Computed values

* Co₂P₂O₇ (P2₁/c, no. 14): r²SCAN+U rms displacement at 298 K (O, a) 0.099 Å, rms displacement at 298 K (O, b) 0.098 Å, rms displacement at 298 K (O, c) 0.101 Å
* AgMnO4 (P21/c), holes: r²SCAN + spin-orbit coupling (remark: The undoped crystal's own electrons and holes change the coefficient by 10 μV/K or more up to 10¹⁸ per cm³ at 600 K and up to 10²⁰ at 900 K, and the second set's often at heavier doping and lower temperature too. Those values hang on the gap, and on giving electrons and holes the same relaxation time. r2SCAN usually makes a gap too narrow. HSE06 gives these bands a gap of 1.41 eV) Seebeck coefficient at 900 K (doping 1e+18 per cm³) 135 μV/K, Seebeck coefficient at 900 K (doping 1e+19 per cm³) 260 μV/K, Seebeck coefficient at 900 K (doping 1e+20 per cm³) 354 μV/K, Seebeck coefficient at 900 K (doping 1e+21 per cm³) 172 μV/K
* barium titanium selenide (Ba₂TiSe₄) (P2₁/m, no. 11), holes in the valence band: r²SCAN + spin-orbit coupling Seebeck coefficient at 900 K (doping 1e+18 per cm³) 729 μV/K, Seebeck coefficient at 900 K (doping 1e+19 per cm³) 531 μV/K, Seebeck coefficient at 900 K (doping 1e+20 per cm³) 332 μV/K, Seebeck coefficient at 900 K (doping 1e+21 per cm³) 134 μV/K
* Sr₂Bi intermetallic (I4/mmm, no. 139), electron transport: r²SCAN + spin-orbit coupling (remark: The undoped crystal's own electrons and holes change the coefficient by 10 μV/K or more up to 10²⁰ per cm³ at 300 K, up to 10²¹ at 600 K and up to 10²¹ at 900 K, and the second set's often at heavier doping and lower temperature too. Those values, of which some even have their sign reversed, hang on the overlap, and on giving electrons and holes the same relaxation time. r2SCAN can close a real gap. HSE06 gives these bands no gap) Seebeck coefficient at 600 K (doping 1e+18 per cm³) 2 μV/K, Seebeck coefficient at 600 K (doping 1e+19 per cm³) 1 μV/K, Seebeck coefficient at 600 K (doping 1e+20 per cm³) -6 μV/K, Seebeck coefficient at 600 K (doping 1e+21 per cm³) -42 μV/K